Br on Ge's site in zinc-blende GeSi [F-43m] (ordered model, charge +1) was studied in HSE06 (remark: rough, as its electronic state depends on the k-points; rough, as an atom is too loosely held to be harmonic), where its Br–Si bond-stretching force constant (4 nearest Si neighbours) equals 0.0 eV/Å².